Q: What does GGA-PBEsol give for Cu_2 on the (101) surface of α-cristobalite SiO2 bearing 4.9 F atoms per nm² (lowest-energy isomer identified, without surface reaction) (remark: the same calculation in r2SCAN+rVV10 missed its lab check)?
A: The energy released per atom when isolated adatoms aggregate into the cluster (positive if exothermic) is 1.34 eV, the energy cost of splitting off one atom as an isolated adatom is 2.69 eV, the formation energy per atom with respect to bulk metal is 2.65 eV and the E_bind per atom, free-atom reference (positive = stable) is 1.43 eV.